First-principles data

* ScAl3O6 (R-3, No. 148): DFT-r2SCAN E_form -3.39 eV per atom